Computed values

Crystal	Case	Functional	Remark	Partial charge of the reacting W atom at the transition state from Bader analysis [e]	Partial charge of the reacting Mo atom at the transition state from Bader analysis [e]	Partial charge of the reacting O atom at the transition state from Bader analysis [e]
W (110), bare	reaction MoO2(acac)2 → MoO(acac)2* + O* (MoO2(acac)2 = bis(acetylacetonato)dioxomolybdenum), simulation cell cross-section 1.48 nm²	r²SCAN+rVV10	other bonds change too; the saddle may be that of another motion	0.32	1.59	-1.18